PBEsol with a finer k-mesh on r2SCAN+rVV10 geometries predicts that a shorted capacitor of tetragonal (P4mm) PbTiO3 (001) on SrO-ended SrRuO3(001) and under Au(001) (17 cation planes thick, ending in TiO2, cubic perovskite SrRuO3 and fcc Au strained to fit the film, abrupt single-domain model, polarized away from the top interface, reached by spontaneous reversal from the opposite polarity) (remark: the same calculation in HSE06 missed its lab check; the top electrode is strained by up to 5.7%; sensitive to the k-mesh; carriers spilled into the film in r2SCAN+rVV10, so barriers and fields reflect a pinned band edge, not the interface) has a Schottky barrier for electrons Φ_Bn (P away from the contact) of 0.90 eV, an electron Schottky barrier height with polarization pointing toward the interface of -0.22 eV, a p-type SBH (polarization away from the interface) of 0.72 eV and a hole SBH at the interface on the head side of the polarization vector of 1.84 eV.